formula, symmetry, system, method, frequency below which phonons contribute 50% of κL [cm-1], frequency below which phonons contribute 90% of κL [cm-1]
calcium tungsten oxide, I4₁/a, 600 K, r²SCAN, 61, 335
BaSrZnS₃, Pnma, 600 K, r²SCAN+rVV10, 45, 113
La2CoMnO6, R-3, at 300 K, r²SCAN+U, 93, 399
Dy₃S₂Cl₅, Pnma, 300 K, r²SCAN, 38, 122
LN-type zinc metatitanate, -, 600 K, r²SCAN, 71, 307
BaS2, C2/c, at 300 K, r²SCAN+rVV10, 42, 99
ditantalum silicide, I4/mcm, 600 K, r²SCAN, 99, 148
CsPdTe, C2/m, 300 K, r²SCAN+rVV10, 28, 144
HfTiS6, Pm, at 600 K, r²SCAN+rVV10, 49, 149
α-BP₃N₆, -, 600 K, r²SCAN, 120, 307
AgPd₂S₃, P3̄m1, 300 K, r²SCAN, 42, 235
wurtzite aluminum arsenide, -, 300 K, r²SCAN, 81, 123